First-principles data

formula  symmetry  method  average electron effective mass [m_0]
ErNiO3 perovskite  P2_1/c  r2SCAN+U  1.40